{"compound": "nickel monosilicide", "space_group": "#62", "system": "interstitial H paired with As substituting for Si, MnP structure type, 96-site supercell model, r = 2.20 Å, 3 common host neighbors, H next to 3 Ni and 1 Si", "method": "r²SCAN", "change in the relaxation volume on pairing [Å³]": -0.2, "largest displacement of a host atom [Å]": 0.10, "Bader charge of As [e]": -0.10, "shortest As-Ni distance [Å]": 2.31, "displacement of As off the lattice site [Å]": 0.14, "Bader charge of H [e]": -0.18}
{"compound": "Nb_i in amorphous TiB₂", "system": "relaxation started from the biggest holes in the network, averaged over sites", "method": "r²SCAN", "remark": "a learned potential made the glass", "Bader charge of Nb (at the easiest hop's saddle) [e]": 0.88, "Bader volume of Nb (at the easiest hop's saddle) [Å³]": 15.6, "magnetic moment of Nb (at the easiest hop's saddle) [μB]": 0, "distance from Nb to its nearest atom (at the easiest hop's saddle) [Å]": 2.23}
{"compound": "In-Ga-Zn oxide (amorphous, 5:1:6 metal atomic ratio)", "system": "Zn atom (bonded to 4 O; 2.72 Å from the defect) at interstitial H (charge -1; as H on metal; nearest metals Zn at 1.6 Å, In at 2.6 Å, Zn at 2.7 Å, Ga at 3.1 Å and Zn at 3.1 Å)", "method": "LAK on r2SCAN geometries", "remark": "such values missed their lab check; a learned potential made the glass; usually not the lowest form at this charge; includes a lasting rearrangement of the glass", "quadrupole coupling C_Q of ⁶⁷Zn [MHz]": 23.1}
{"compound": "(0001)-oriented 4H-SiC in which every outermost silicon atom carries one hydrogen atom", "system": "etch step (*C)3Si• + NF3(g) → (*C)3SiF + NF2(g) (the dangling bond taking F from NF3), periodic slab with a lateral area of 0.98 nm²", "method": "rev-vdW-DF2//r2SCAN+rVV10", "remark": "r2SCAN+rVV10 missed its lab check on barriers; on the hexagonally stacked one of this polytype's two terraces; semilocal DFT tends to lower or remove radicals' barriers", "activation barrier (from the adsorbed state) [eV]": 0.03, "transition-state energy (relative to the separated reactants) [eV]": -0.12, "reverse barrier (from an intermediate) [eV]": 3.77, "overall barrier (largest rise from any state to a later one, desorption included) [eV]": 0.12}
{"compound": "YAG (YAG)", "system": "Be_Al defect, 24d site, 4-fold O coordination, mean distance 1.77 Å", "method": "r²SCAN", "remark": "this charge state isn't settled", "Bader charge of the Be atom (defect charge +2) [e]": 1.75, "Bader charge of the Be atom (defect charge -1) [e]": 1.76}
{"compound": "β-silicon nitride", "system": "Ir_Si defect, charge -1, spin 1, about Cs symmetry, nucleus: N with 2 Si at 1.66 Å and 1 Ir at 2.03 Å, 2.03 Å from the atom with the most spin, mean of 2 alike", "method": "r2SCAN on HSE06 geometries", "remark": "the ground state is unsure; in a test radical the isotropic part was over 25% off the all-electron value", "isotropic ¹⁴N hyperfine coupling a [MHz]": 8.92, "axial ¹⁴N hyperfine coupling b (A∥ = a + 2b) [MHz]": 2.39}
{"compound": "amorphous In-Ga-Zn oxide (In:Ga:Zn = 4:2:3)", "system": "O atom (bonded to 1 In, 1 Ga and 2 Zn; to 1 In, 1 Ga and 1 Zn without the defect; 2.94 Å from the defect) at an O vacancy with one H 2.2 Å away (charge -1; as H on metal; the missing O was bonded to 2 In and 2 Ga; the metals nearest to the vacant site are In at 1.5 Å, Zn at 1.7 Å, In at 2.3 Å, Ga at 2.8 Å and Ga at 3.7 Å)", "method": "r²SCAN", "remark": "such values missed their lab check; a learned potential made the glass; metals trap two of the electrons, and in HSE06 such forms are almost never as stable as charge +1", "quadrupole coupling C_Q of ¹⁷O [MHz]": 3.31, "field-gradient asymmetry η": 0.55}
{"compound": "Si(CH₃)₂(N(CH₃)₂)(OH) + H₂O → Si(CH₃)(N(CH₃)₂)(OH)₂ + CH₄ (gas phase)", "method": "PBE0-D3(BJ)//ωB97X-D3(BJ)", "remark": "the same calculation in ωB97M-V missed its lab check on activation energies", "activation enthalpy at 298 K (from separated reactants, singlet path) [kJ/mol]": 163.4}
{"compound": "CuAl2", "space_group": "I4/mcm", "system": "free-standing 0.75 nm thick (101) film, 12 atomic layers, both faces Al-terminated and cut 0.34 Å above the next Cu layer, with 4.3 Cl atoms/nm² adsorbed in an ordered layer on the top face, 300 K, current along [1-1-1]", "method": "PBEsol on rescaled r2SCAN geometries", "remark": "not checked against measurements", "ballistic conductance per width [G₀/nm]": 5.64, "ballistic conductance per cross-sectional area [×10¹⁵ S/m²]": 0.582, "ratio to the bulk's ballistic conductance per area": 0.592, "ratio to the bulk's conductivity (at the same constant relaxation time)": 0.297, "ratio to the clean film's ballistic conductance (along the same crystal direction)": 0.873}
{"compound": "gaseous HfF3(OH)", "system": "name: trifluoro(hydroxo)hafnium", "method": "G0W0@ωB97X-D3(BJ)//ωB97X-D3(BJ)", "remark": "not checked against measurements", "binding energy of occupied level 1 (counted from the highest, with levels of like energy grouped) [eV]": 13.1, "binding energy of occupied level 2 (counted from the highest, with levels of like energy grouped) [eV]": 14.9, "binding energy of occupied level 3 (counted from the highest, with levels of like energy grouped) [eV]": 15.2, "binding energy of occupied level 4 (counted from the highest, with levels of like energy grouped) [eV]": 15.6, "binding energy of occupied level 5 (counted from the highest, with levels of like energy grouped) [eV]": 16.0, "binding energy of occupied level 6 (counted from the highest, with levels of like energy grouped) [eV]": 18.2}
{"compound": "HBr adsorbed on the bare (111) surface of Ge in a (2×2) adatom plus rest-atom reconstruction", "system": "undissociated, 0.60 molecules/nm²", "method": "r2SCAN+rVV10", "remark": "at best metastable, as a reacted form is lower in r2SCAN+rVV10", "deformation energy of the surface [eV]": 0.03, "deformation energy of the adsorbate [eV]": 0.08, "interaction energy of the deformed adsorbate and surface [eV]": -0.47, "nonlocal dispersion term of the adsorption energy [eV]": -0.12, "zero-point energy change on adsorption [eV]": 0.01, "highest harmonic wavenumber of the adsorbate [cm-1]": 1700}
{"compound": "ordered Hf₀.₅Zr₀.₅O₂", "space_group": "#7", "system": "Si_Hf defect, overall spin moment 0 μB when the defect charge is 0, 1 μB when it is -1, metastable arrangement when it is -1", "method": "r²SCAN", "remark": "it has rearranged away from the named sites; such values missed their lab check", "relaxation energy (charge 0, from the geometry of charge -1) [eV]": 1.00, "Huang Rhys factor (charge 0, from the geometry of charge -1)": 24, "effective phonon energy (charge 0, along the 0/-1 configuration coordinate) [meV]": 36, "effective phonon energy (charge -1, along the 0/-1 configuration coordinate) [meV]": 32}
{"compound": "titanium carbide", "space_group": "#225", "system": "In_Ti defect, Δμ_i ≤ 0 and vacancy E_f ≥ 0 as the only bounds on the rich limits, no limits from other compounds", "method": "r²SCAN", "remark": "not checked against measurements", "solution energy (Ti-rich, In from bulk In) [eV]": 5.65, "solution energy (C-rich, In from bulk In) [eV]": 4.85}
{"compound": "SiH2I2 adsorbed on Ni-terminated δ-Ni2Si(100) (axes b < a < c) precovered with 22.9 Ni per nm²", "system": "simulation cell of 1.05 nm² in the surface plane", "method": "optB88-vdW//rev-vdW-DF2", "remark": "the same calculation in rev-vdW-DF2 missed its lab check on clean surfaces; it may split as it lands; an adsorbate has partly split; an adsorbed state may be short-lived; it binds differently on the clean surface", "change in adsorption energy from the clean surface (positive if weaker) [eV]": 0.91}
{"compound": "the reaction CH3CH2I* → CH2CH2I* + H* on Mo(110) precovered with 10.7 F per nm²", "system": "1.12 nm² cell", "method": "rev-vdW-DF2", "remark": "this method missed its lab check on clean surfaces' barriers; the layer has a lower arrangement that the search missed; the barrier may be too high, as the path starts above the reactants' lowest state; the layer rearranges into a higher form than its reference, and a lower one may exist; any barrier to entering the layer is left out", "energy of the transition state relative to the gas-phase reactant [eV]": -0.05}
{"compound": "gas-phase conversion of SiHF₂CH₃ to SiHF₃ via protonolysis by HF with release of CH₄", "method": "CCSD(T)//ωB97X-D3(BJ)", "reaction enthalpy at 298 K [kJ/mol]": -148.2}
{"compound": "intermetallic CuAu", "space_group": "#123", "system": "(100) surface plane, L1_0 structure, 16.1 Å slab, relaxed in the 1×1 cell, cleaved between planes 2.01 Å apart, mixed Cu/Au termination on both sides, Au atom 2.02 Å below the topmost atom", "method": "r²SCAN", "outward displacement from the bulk site [Å]": -0.02, "lateral displacement from the bulk site [Å]": 0.00, "Bader charge [e]": -0.32, "shortest Au-Cu distance [Å]": 2.633}
{"compound": "dissociation of adsorbed CH₃CO into adsorbed CH₂CO and H on Pt(111)", "method": "harmonic transition-state theory on r2SCAN+rVV10//rev-vdW-DF2", "remark": "the same calculation in rev-vdW-DF2 missed its lab check on barriers", "log10 of the forward rate constant in s⁻¹ (200 °C)": 3.8, "log10 of the forward rate constant in s⁻¹ (300 °C)": 5.4, "log10 of the forward rate constant in s⁻¹ (400 °C)": 6.6, "log10 of the backward rate constant in s⁻¹ (300 °C, per site at unit coverages)": 4.1}
{"compound": "wurtzite-phase ZnO (0001) layer between two grounded W-terminated WN (0001) contacts", "system": "8 cation planes thick, NiAs-type WN strained to fit the film, single domain, planes counted from the interface that the polarization points away from", "method": "r2SCAN+rVV10", "remark": "not checked against measurements; an interface reacted", "mean cation Bader charge in cation plane 1 [e]": 0.39, "mean cation Bader charge in cation plane 2 [e]": 1.25, "mean cation Bader charge in cation plane 3 [e]": 1.27, "mean cation Bader charge in cation plane 4 [e]": 1.26, "mean cation Bader charge in cation plane 5 [e]": 1.26, "mean cation Bader charge in cation plane 6 [e]": 1.25}
{"compound": "hafnium oxide", "space_group": "#29", "system": "Ta_Hf-La_Hf associate, charge +1, spin 1/2, about C1 symmetry, nucleus: O with 1 O at 2.07 Å and 4 Hf at 2.19 to 2.32 Å, 2.07 Å from the atom with the most spin", "method": "DD-PBE0 on HSE06 geometries", "remark": "a lower, rearranged state exists; the electron may be partly the host's own", "isotropic ¹⁷O hyperfine coupling a [MHz]": -67.4, "axial ¹⁷O hyperfine coupling b (A∥ = a + 2b) [MHz]": -66.0, "quadrupole coupling eQVzz/h of ¹⁷O [MHz]": -6.39, "net spin on the atom (in its Voronoi cell) [electrons]": 0.402}
{"compound": "amorphous indium gallium oxide with an atomic In:Ga ratio of 2:1", "system": "O atom (bonded to 1 In and 2 Ga at 1.84 to 2.04 Å), defect-free, melt-quenched sample 6", "method": "HSE06 on r2SCAN geometries", "remark": "such values missed their lab check; a learned potential made the glass", "quadrupole coupling C_Q of ¹⁷O [MHz]": 5.62}
{"compound": "amorphous Ga2O3", "system": "Ga atom (bonded to 4 O; 3.70 Å from the defect) at an O vacancy holding one H (charge +1; as H on metal; the missing O was bonded to 3 Ga; nearest metals Ga at 1.8 Å, Ga at 2.2 Å, Ga at 2.3 Å, Ga at 3.1 Å and Ga at 3.6 Å)", "method": "HSE06 on r2SCAN geometries", "remark": "such values missed their lab check; a learned potential made the glass; the sign means little, as η is near 1", "quadrupole coupling C_Q of ⁷¹Ga [MHz]": -13.5}
{"compound": "rhodium silicide", "space_group": "#62", "system": "Mg_Rh defect, Δμ_i ≤ 0 and vacancy E_f ≥ 0 as the only bounds on the rich limits, no limits from other compounds", "method": "optB86b-vdW on r2SCAN geometries", "remark": "not checked against measurements", "solution energy (Rh-rich, Mg from bulk Mg) [eV]": 1.87, "solution energy (Si-rich, Mg from bulk Mg) [eV]": 0.30}
{"compound": "Sn(GeH₃)Cl₃ → Sn(GeH₃)Cl₂ + Cl (gas phase)", "method": "CCSD(T)//ωB97X-D3(BJ)", "remark": "not checked against measurements", "bond dissociation energy at 0 K [eV]": 3.70}